First-principles data

r2SCAN+rVV10//rev-vdW-DF2 predicts that the reaction Ru(acac)3(g) → Ru(s) + 15/4 C2H4(g) + 6 CO(g) + 3/2 CH4(g) (acac: acetylacetonate) (remark: this method missed its lab check, putting depositions too far uphill) has an electronic energy of reaction of 9.32 eV, a free energy of reaction, ΔGr, at 200 °C and a partial pressure of 1 bar for each gas of 0.76 eV, a free energy of reaction, ΔGr, at 300 °C and a partial pressure of 1 bar for each gas of -0.85 eV and a free energy of reaction, ΔGr, at 400 °C and a partial pressure of 1 bar for each gas of -2.43 eV.
RPBE//rev-vdW-DF2 gives the reaction RhCl(PF3)2(g) + 1/4 CH3OH(g) + 1/8 O2(g) → Rh(s) + 2 PF3(g) + 1/4 CO2(g) + HCl(g) (remark: this method missed its lab check, putting depositions too far uphill) an electronic energy of reaction of -0.32 eV, a free energy of reaction, ΔGr, at 200 °C and a partial pressure of 1 bar for each gas of -1.74 eV, a free energy of reaction, ΔGr, at 300 °C and a partial pressure of 1 bar for each gas of -2.00 eV and a free energy of reaction, ΔGr, at 400 °C and a partial pressure of 1 bar for each gas of -2.24 eV.
r2SCAN+rVV10//rev-vdW-DF2 gives the reaction 4 MoOCl3(g) → Mo(s) + 3 MoCl4(g) + 2 O2(g) (remark: this method missed its lab check, putting depositions too far uphill) an electronic energy of reaction of 9.33 eV, a free energy of reaction, ΔGr, at 200 °C and a partial pressure of 1 bar for each gas of 9.02 eV, a free energy of reaction, ΔGr, at 300 °C and a partial pressure of 1 bar for each gas of 8.96 eV and a free energy of reaction, ΔGr, at 400 °C and a partial pressure of 1 bar for each gas of 8.90 eV.